Crystal, System, Functional, Remark, "Classical h⁺ capture barrier (CCD curve crossing, q_initial = -1) [eV]", Marcus activation energy for hole capture by the defect in charge state -1 [eV]
monoclinic hafnium oxide, "substitutional nickel on the hafnium site, net magnetization 2 μB (q = 0), 1 μB (q = -1)", DFT-r2SCAN, "the spin is unsure; the host also self-traps holes; from an extrapolated curve; such barriers missed their lab check, and real ones can be far lower", 0.07, 0.10